formula & system & method & remark & result \\
\hline
a free-standing (100) film of 8 cation layers cut from tetragonal (P42/nmc) HfO2 & indexed on a 3.6 × 3.6 × 5.2 Å cell, with 1 × (O replaced by 2 F) on each face per 37 Å² cell & r2SCAN+rVV10 & not checked against measurements; it may have no barrier to the lower form; only metastable & percentage change from bulk in the separation of cation layers 7 and 8 (labelled from the surface whose vacuum level is higher) -19.6 % \\
slab model of the orthorhombic Pca21 ZrO2 (101) surface (free-standing, 8 cation layers) & polar along c, each face carrying 3 HCl per 37 Å² surface cell & r2SCAN+rVV10 & not checked against measurements; it may have no barrier to the lower form; only metastable & bulk-referenced out-of-plane strain between cation planes 7 and 8 (labeled from the face with positive bound polarization charge) 5.0 % \\
a free-standing (011) film of 8 cation layers cut from polar orthorhombic (Pca21) Hf0.5Zr0.5O2 & polar axis c, Hf and Zr in alternate planes, with 2 H2O taken up on each face per 37 Å² cell & r2SCAN+rVV10 & not checked against measurements; it may have no barrier to the lower form; only metastable & bulk-referenced out-of-plane strain between cation planes 7 and 8 (labeled from the face with positive bound polarization charge) -8.4 % \\